First-principles data

With PBEsol, we obtain for anatase TiO2:Y,W (2 Y and 1 W at Ti sites, 16-formula-unit cell) (energetically preferred among sampled configurations, mechanically free, P1 structure, axes a ≤ b of the anatase parent cell) (remark: not checked against measurements; includes local shifts around the defects) an average a-axis polar displacement of titanium atoms of 0.022 Å, a mean Ti polar displacement ⟨ub⟩ of 0.014 Å and a site-averaged Ti polar displacement δc of 0.003 Å.
Calculations on a BaTiO3-based perovskite alloy with 2 Na on the Ba sublattice and 2 Ta on the Ti sublattice per 8 formula units (single SQS realization, lattice and atoms fully relaxed at zero pressure, Cm, axes apc ≤ bpc ≤ cpc) with LDA (remark: not checked against measurements; includes local shifts around the defects) yield an average a-axis polar displacement of titanium atoms of 0.060 Å, a mean Ti polar displacement ⟨ub⟩ of 0.060 Å and a site-averaged Ti polar displacement δc of 0.132 Å.